Calculated properties

## Ag₂HgSnTe₄ in No. 82
Boltzmann transport at a constant relaxation time (r2SCAN's bands fitted to HSE06's, with spin-orbit coupling) results
conductivity mass with 10²⁰ holes per cm³ at 300 K: 0.47 mₑ
Seebeck coefficient with 10²⁰ holes per cm³ at 300 K from the bands alone: 88 μV/K
ratio of the best axis's peak power factor with electrons at 300 K to the worst axis's at that doping: 1.0
ratio of the best axis's peak power factor with holes at 300 K to the worst axis's at that doping: 1.0
complexity factor with 10²⁰ electrons per cm³ at 300 K: 1.7
complexity factor with 10²⁰ holes per cm³ at 300 K: 1.7

## Hf₄Se₅Te₃ in No. 6
Boltzmann transport at a constant relaxation time (r2SCAN's bands fitted to HSE06's, with spin-orbit coupling) results
conductivity mass with 10²⁰ holes per cm³ at 300 K: 0.26 mₑ
Seebeck coefficient with 10²⁰ holes per cm³ at 300 K from the bands alone: 64 μV/K
ratio of the best axis's peak power factor with electrons at 300 K to the worst axis's at that doping: 44.1
ratio of the best axis's peak power factor with holes at 300 K to the worst axis's at that doping: 221.0
complexity factor with 10²⁰ electrons per cm³ at 300 K: 3.4
complexity factor with 10²⁰ holes per cm³ at 300 K: 2.5